Simulation summary

compound & space group & case & method & remark & result & measured \\
\hline
La4S2TeSeH4 & C2/m & - & SCAN & doubtful: it includes the strain energy of another functional's geometry & formation energy -1.71 eV atom⁻¹ & - \\
Al$_2$In$_2$As$_3$Sb & R3m, #160 & - & LAK & doubtful: the gap is so narrow that the bands may be inverted & hole conductivity effective mass (directional harmonic mean) 0.171 m_e & - \\
1T-SiTe2 & P-3m1 & - & DFT-HSE06 & - & theoretical E$_{gap}$ 0.00 eV & - \\
BeCd$_2$SeTe$_2$ & Imm2, #44 & - & optB88-vdW & - & formation energy -0.43 eV atom⁻¹ & - \\
HZnOF & Pnma, #62 & sheared by +4.5% between the [100] and [010] axes & DFT-PBEsol & without LO-TO splitting & top zone-centre optical mode 3416 cm-1 & - \\
Zr-Ir-Co-Al compound ZrIrCoAl & F$\bar{4}$3m, #216 & - & DFT (LDA) & - & near-Fermi-level density of states (DOS, window half-width ≈ 0.2 eV) 0.616 states/eV per atom; Fermi-surface average of v$_F$ 3.109 10⁵ m/s; degree of spin polarisation around E$_F$ -4.25 %; maximum local spin moment 0.700 μ_B & - \\
GaAl$_2$B$_2$P$_5$ & Cm, #8 & - & DFT-PBEsol & - & theoretical E$_{gap}$ 0.26 eV & - \\
La$_2$Rh$_4$ZnGe$_3$ (lanthanum rhodium zinc germanide) & P$\bar{4}$m2, #115 & - & MACE-MPA-0 (machine-learned potential) & - & lowest optical-branch frequency at the BZ center (negative for an imaginary mode) 57.04 cm-1 & - \\
Al$_3$Ga$_3$P$_2$As$_4$ & P3m1, #156 & - & DFT-PBEsol & - & isotropic aggregate V$_S$ 3.212 km s⁻¹; Debye characteristic temperature from elastic data 380.1 K & - \\
zinc-blende CdS & F-43m & - & DFT-HSE06 & - & theoretical E$_{gap}$ 1.90 eV & band gap 2.42 eV (sphalerite, 298 K) \\
Hf-W compound Hf$_2$W$_3$ & R$\bar{3}$m, #166 & - & PET-OMAD-S (machine-learned potential) & - & lowest optical-branch frequency at the BZ center (negative for an imaginary mode) 115.5 cm-1 & - \\
Sb$_4$S$_3$SeTe$_2$ & R3m, #160 & - & rVV10 & doubtful: the gap is so narrow that the bands may be inverted & average electron effective mass 0.29 m_e & - \\
Zn2MgAl2 & I4/mmm & - & PET-MAD-S 1.6 (machine-learned potential) & - & V/N 17.5 Å³ per atom & - \\
Mg-Sc-Co compound Mg$_2$Sc$_2$Co & I4/mmm, #139 & - & DFT-PBEsol & - & V/N 19.6 Å³ per atom & - \\
In$_3$Ga$_2$Sb$_5$ (indium gallium antimonide) & R3m, #160 & - & DFT-r2SCAN & without LO-TO splitting & top zone-centre optical mode 212 cm-1 & - \\
Rb$_3$AuCl$_2$ (rubidium gold chloride) & I4/mmm, #139 & - & DFT-PBEsol & - & bulk modulus 14 GPa & - \\